Compound & Space group & System & Theory & Result \\
\hline
YCu2GaO4 & P-3m1 & in the ScCu2GaO4 lattice & PBEsol & mean nearest-neighbor separation 1.858 Å; avg. NN distance at the Y site (6 neighbors) 2.148 Å \\
Rh2O3(II)-type indium(III) oxide & - & (100) in-plane biaxial strain of -1.5%, no out-of-plane cell relaxation & PBE & mean nearest-neighbor separation 2.146 Å; minimum first-shell distance around In 2.140 Å; longest In–neighbour distance in the first coordination sphere 2.331 Å \\
TiWTe4 & P-6m2 & in the NbWTe4 lattice & rev-vdW-DF2 & mean nearest-neighbor separation 2.761 Å; avg. NN distance at the Ti site (6 neighbors) 2.767 Å \\
ZrTiSi2 & Pmn2_1 & (010) in-plane biaxial strain of +1.6%, no out-of-plane cell relaxation & PBE & mean nearest-neighbor separation 2.577 Å; minimum first-shell distance around Zr 2.742 Å; longest Zr–neighbour distance in the first coordination sphere 2.965 Å \\